DFT results

1. orthorhombic Pb4 S1 Se2 Te1 (Cmmm, #65): DFT (r2SCAN) lattice parameter along the a axis 8.777 angstrom, b-axis lattice constant 12.43 angstrom, c lattice constant 4.397 angstrom
2. monoclinic Cd1 Rb1 Se2 Tl1 (C2/m, #12): PBEsol+D3(BJ) computed band gap 1.37 eV
3. monoclinic Au1 Cu4 Si1 (C2/m, #12), neutral Cu antisite on the Au site (CuAu), 24-site supercell, all Δμ = 0 relative to the elemental phases: DFT (LDA) (remark: doubtful: it includes the strain energy of another functional's geometry) formation energy E_f 0.57 eV
4. hexagonal Se3 Ta2 Te1 (P-6m2, #187), As atom occupying a Se lattice site (AsSe) (site 3 of 3), 1/18 substitution: r²SCAN+D3(BJ) density of states within about 0.4 eV of the Fermi energy 0.705 states/eV per atom